Computed values

methylated a-SiO₂ representing SiOCH, with surface densities of 2.8 nm⁻² for Si-CH₃ and 1.4 nm⁻² for OH, reaction O-H* + Ru(tmm)(CO)3 → O-Ru(CO)3(tmm·H)* (Ru(tmm)(CO)3 = tricarbonyl(trimethylenemethane)ruthenium) at a full inhibitor layer of (dimethylamino)dimethyl(3,3,3-trifluoropropyl)silane (bound by SiMe2(C2H4CF3)(NMe2) + H* → SiC5H10F3* + C2H7N; 0.7 per nm²), cell footprint 1.45 nm², gas pressure set to 10 Pa by transition-state theory on rev-vdW-DF2//r2SCAN+rVV10 (remark: not checked against measurements; an unconfirmed saddle; one patch of a glass that a learned potential made; the slab may have a lower form; with estimated vibrations) -> log10 of the rate constant from the adsorbed state in s⁻¹ at 250 °C -7.1